Calculated properties

Task: estimate the B3LYP-D4/C-PCM with 12 explicit outer waters result for [Ti(C10H14N2O8)(H2O)2]2+ (solvent: water) (dodecahedral, singlet, ligand bound by 2 amine N and 4 carboxyl O, protonated at carboxyl O ×2; ligand, in any protonation state: ethylenediaminetetraacetate) (remark: a species often fell apart among outer waters).
Answer: Ti–O(ligand carboxyl) bond distance (mean) 2.015 Å, average distance from titanium to the coordinated amino nitrogen 2.397 Å, mean titanium–oxygen distance for inner-sphere water ligands 2.125 Å, number of H-bonds donated to outer-shell waters 6 and H-bond count with outer waters (solute as acceptor) 2